Calculated properties

Q: What does r2SCAN+rVV10 give for the band of the Si-O stretch of OH bonded to Si (mixed with the motion of the slab's own bonds; the lower in wavenumber of 2 such; 2 modes per cell) at the reacting site after the step O-H* + Si(nPr)(OMe)3 → O-Si(nPr)(OMe)2* + MeOH on alpha-cristobalite SiO2 (101) surface carrying 4.9 × 10¹⁴ single silanols/cm² (computational cell 1.6 nm² in area) (remark: the product may have lower forms)?
A: The bond length averaged over the stretching bonds is 1.630 Å, the Cartesian force constant of the bonded pair projected onto the bond axis is 26.1 eV/Å² and the proportion of the band due to the named motion is 70 %.